First-principles data

Mo3NbSe8 [P-6m2] / HSE06+D3(BJ) / theoretical energy band gap 0.00 eV
orthorhombic La-Ir-Pb compound LaIrPb2 [Cmcm] / r2SCAN+SOC / theoretical energy band gap 0.00 eV
L21 ZrCo2Al / DFT-LDA / theoretical energy band gap 0.00 eV
tetragonal V-Mn-Pd compound V2MnPd9 [P4/mmm], keeping the Nb2MnPd9 lattice / HSE06 hybrid DFT / theoretical energy band gap 0.00 eV
tetragonal Cs2SnClBr5 [I4mm] / HSE06 hybrid DFT / theoretical energy band gap 2.83 eV
Li2CuBiS4 [I-42m] / PBEsol0 / theoretical energy band gap 1.15 eV
tetragonal hafnium titanium nickel germanide HfTiNi2Ge4 [P4mm] / HISS / theoretical energy band gap 0.00 eV
orthorhombic zirconium titanium tantalum nitride ZrTiTa2N4 [Pmm2], +2% (001) biaxial strain, out-of-plane dimension fixed / DFT (PBEsol) / theoretical energy band gap 0.00 eV
tetragonal Nb-Pd-Al compound NbPd2Al [P4/mmm] / AM05 / theoretical energy band gap 0.00 eV
trigonal zirconium vanadium tin sulfide ZrVSnS6 [P3m1] / DFT-LDA / theoretical energy band gap 0.00 eV
cubic monocalcium silicate perovskite / HISS / theoretical energy band gap 7.32 eV
tetragonal Sc4BSb2 [I4/mmm] / rSCAN / theoretical energy band gap 0.00 eV